Computed values

| Crystal | Space group | Case | Functional | Remark | Result |
|---|---|---|---|---|---|
| HfTaC2 | P2/m | +2.4% uniaxial strain along [100] | vdW-DF | - | DOS within ~0.4 eV of EF 0.270 states/eV per atom; elastic strain energy 9.821 meV atom⁻¹; uniaxial tensile stress (negative in compression) 10.53 GPa |
| Hf2ZrVSe8 | P-3m1 | +2% biaxial strain in the (0001) plane | DFT (LDA) | - | DOS within ~0.4 eV of EF 0.356 states/eV per atom; spin polarisation in the vicinity of the Fermi level 52.50 %; max. atomic spin moment ms 1.254 Bohr magnetons |
| Ti4Co7Ge6 | Im-3m | - | DFT (PBE) | doubtful | DOS within ~0.4 eV of EF 0.591 states/eV per atom |
| EuCo2Al9 | P6/mmm | at 15 GPa | DFT (PBEsol) | doubtful | DOS within ~0.4 eV of EF 0.433 states/eV per atom; spin polarisation in the vicinity of the Fermi level 54.31 % |
| FePtNi2 | Pmm2 | +0.75% uniaxial strain along [100] | LAK | - | DOS within ~0.4 eV of EF 0.527 states/eV per atom; spin polarisation in the vicinity of the Fermi level -52.56 %; max. atomic spin moment ms 3.432 Bohr magnetons |
| ReSnS2Te2 | Imm2 | +0.5% biaxial strain in the (100) plane | DFT (PBEsol) | - | DOS within ~0.4 eV of EF 0.399 states/eV per atom; elastic strain energy 0.183 meV atom⁻¹; direction-averaged in-plane stress σip (positive for tension) 0.259 GPa |
| nickel aluminate spinel | - | +1.5% uniaxial strain along [110], other dimensions held | DFT (PBEsol) | doubtful | DOS within ~0.4 eV of EF 0.417 states/eV per atom; spin polarisation in the vicinity of the Fermi level -99.88 % |
| TiMo2Co2Si3 | Cmcm | - | r2SCAN+rVV10 | - | DOS within ~0.4 eV of EF 0.423 states/eV per atom |
| AuFeTe2 | Cm | +3% uniaxial strain along [100] | DFT (PBEsol) | - | DOS within ~0.4 eV of EF 0.920 states/eV per atom; max. atomic spin moment ms 2.747 Bohr magnetons; elastic strain energy 1.971 meV atom⁻¹; uniaxial tensile stress (negative in compression) 0.741 GPa |
| NbWTi2O8 | Pm | -0.5% biaxial strain in the (001) plane | DFT (LDA) | - | DOS within ~0.4 eV of EF 0.407 states/eV per atom; elastic strain energy 0.444 meV atom⁻¹; direction-averaged in-plane stress σip (positive for tension) -1.385 GPa |
| AuCu5Sn6 | P-3m1 | at 8 GPa | optB88-vdW | - | DOS within ~0.4 eV of EF 0.302 states/eV per atom |
| Pt3Ni4Ge3Si | P3m1 | +1.6% biaxial strain in the (0001) plane | DFT (r2SCAN) | - | DOS within ~0.4 eV of EF 0.424 states/eV per atom |
| MoZr2TiSi8 | Amm2 | +1.2% shear strain between [100] and [001] | DFT (PBEsol) | - | DOS within ~0.4 eV of EF 0.452 states/eV per atom; elastic strain energy 0.688 meV atom⁻¹; shearing stress (τ) 1.224 GPa |
| CuCo2 | P-6m2 | on the lattice of RhCo2 | DFT (PBE) | - | DOS within ~0.4 eV of EF 0.960 states/eV per atom; spin polarisation in the vicinity of the Fermi level -63.91 %; max. atomic spin moment ms 1.697 Bohr magnetons |
| VNbC2 | Fd-3m | - | DFT (PBE) | - | DOS within ~0.4 eV of EF 0.453 states/eV per atom |
| TiTaNb2Co8 | P3m1 | - | DFT (PBEsol) | - | DOS within ~0.4 eV of EF 1.425 states/eV per atom; spin polarisation in the vicinity of the Fermi level -6.78 %; max. atomic spin moment ms 0.582 Bohr magnetons |
| ZnC2S4 | P21/c | - | DFT (LDA) | - | DOS within ~0.4 eV of EF 0.255 states/eV per atom |
| TaWSe4 | C2/m | - | PBE+D3(BJ) | doubtful | DOS within ~0.4 eV of EF 0.450 states/eV per atom |
| Ta2Fe3Ga | P63/mmc | - | PW91 | - | DOS within ~0.4 eV of EF 0.784 states/eV per atom; spin polarisation in the vicinity of the Fermi level 23.63 %; max. atomic spin moment ms 1.684 Bohr magnetons |
| InVSe4 | P21/c | no spin | DFT (PBEsol) | - | DOS within ~0.4 eV of EF 0.689 states/eV per atom; energy relative to the ferromagnetically initialized configuration 108.5 meV per V atom |
| NiO | - | sheet | RPBE | - | DOS within ~0.4 eV of EF 0.906 states/eV per atom; spin polarisation in the vicinity of the Fermi level -59.21 %; maximum phonon frequency at Γ (simulation cell) 549.1 1/cm; max. atomic spin moment ms 1.020 Bohr magnetons |
| I (iodine) | Fmmm | - | r2SCAN+D3(BJ) | - | DOS within ~0.4 eV of EF 0.496 states/eV per atom |
| TiVC2 | Fd-3m | - | DFT (PBEsol) | - | DOS within ~0.4 eV of EF 0.408 states/eV per atom |
| V2H | I41/amd | - | DFT (r2SCAN) | - | DOS within ~0.4 eV of EF 0.655 states/eV per atom |